Simulation summary

| Compound | Symmetry | System | Functional | Remark | Surface energy [J/m²] |
|---|---|---|---|---|---|
| CoIr4 | I4/m | (130) surface plane | r²SCAN | - | 2.97 |
| CuIn5Se4S4 | P-42m | (001) surface plane | r²SCAN | - | 0.22 |
| Hf2Ti3Ga4 | Cmcm | (100) surface plane | r²SCAN | - | 1.65 |
| TiVTc2 | Fm-3m | (210) surface | r²SCAN | - | 3.17 |
| B20 MnSi | P213 | (201) surface | r²SCAN | - | 1.88 |
| La3ScO6 | R-3 | (11-23) surface | r²SCAN | - | 0.99 |
| La3Nd2Sn4 | P21/c | (102) surface plane | r2SCAN+rVV10 | - | 1.07 |
| Ca4As2S | I-42d | (001) surface plane | r²SCAN | perhaps lowered by a distortion | 0.84 |
| YNi2Ga | P63/mmc | (11-24) surface, no spin | r2SCAN+rVV10 | - | 1.83 |
| α-K2CO3 | - | (10-10) surface plane | r²SCAN | - | 0.35 |
| Ba2Zn(PO4)2 | P21/c | (001) surface | r²SCAN | perhaps lowered by a distortion | 0.47 |
| PtGe2Si21O48 | C2 | (11-1) surface plane | r²SCAN | may be polar | 1.64 |
| YAg | Pm-3m | (110) surface | r²SCAN | - | 1.08 |
| ordered VW0.5Mo0.5 | F-43m | (331) surface plane | r²SCAN | - | 3.19 |
| Fe11Si5 | I4/mmm | (103) surface plane | r²SCAN | - | 2.02 |
| Ir3Si2 | P-3m1 | (10-11) surface plane | LDA | - | 2.53 |
| Ti4N | Cmmm | (201) surface | r2SCAN+rVV10 | - | 2.31 |
| TbFe8Al4 | I4/mmm | (100) surface plane | r²SCAN | - | 1.88 |
| NaSrBO3 | P21/c | (111) surface plane | r²SCAN | - | 0.81 |
| Y4AlSe3 | I4/mmm | (001) surface | r²SCAN | - | 0.69 |
| Sr3CaTi4O12 | C2 | (101) surface plane | r²SCAN | - | 1.24 |
| CuInSnS4 | Imma | (110) surface | r²SCAN | may be polar | 0.51 |
| Tl2Ag2GeTe4 | Fmm2 | (210) surface plane | r²SCAN | - | 0.21 |
| MgCdSe2 | P-4m2 | (112) surface | r2SCAN+rVV10 | - | 0.56 |